Computed values

Formula & Space group & Case & Theory & Ideal tensile strength [GPa] & Tensile strain at the peak stress [%] \\
\hline
TaN & P-6m2 & along: 0 0 1 & DFT-PBEsol & 104.5 & 22 \\
tetragonal Nb2SiO & P4/mmm, No. 123 & along: 1 0 1 & DFT-r2SCAN & 25.9 & 20 \\
HfN & R-3m & along: 0 0 1 & DFT-PBEsol & 74.0 & 24 \\
tetragonal Ta19Ir18Cu3 & P4/mmm, No. 123 & along: 0 0 1 & DFT-r2SCAN & 22.6 & 10 \\